Simulation summary

PaTlO4 in R-3m, rhombohedral by r²SCAN => cell volume per atom 13.3 A^3/atom
La2CI2 in P-3m1, trigonal by r2SCAN+D4 => cell volume per atom 32.1 A^3/atom